LAK on r2SCAN geometries run on low-density a-InGaZnO4 model with ρ = 4.75 g·cm⁻³, O atom (bonded to 2 In and 2 Zn; 3.31 Å from the defect) at interstitial H (charge +1; as a hydroxyl; nearest metals Zn at 2.4 Å, In at 2.5 Å, Zn at 2.8 Å, Zn at 2.9 Å and Ga at 3.2 Å) (remark: such values missed their lab check; a learned potential made the glass; includes a lasting rearrangement of the glass) finished: quadrupole coupling C_Q of ¹⁷O = -2.60 MHz